Calculated properties

monoclinic HfO2, silicon substituting for hafnium adjacent to interstitial nitrogen, charge 0, spin 1/2, about C1 symmetry, nucleus: Hf with 7 O at 2.00 to 2.19 Å, 3.07 Å from the atom with the most spin by HSE (remark: this charge is never the stable one; the isotropic part lacks core polarization) -> principal component of A(¹⁷⁷Hf) with the smallest absolute value 17.2 MHz, hafnium-177 hyperfine interaction tensor eigenvalue with the middle absolute value 17.5 MHz, hafnium-177 hyperfine interaction tensor eigenvalue farthest from zero 24.9 MHz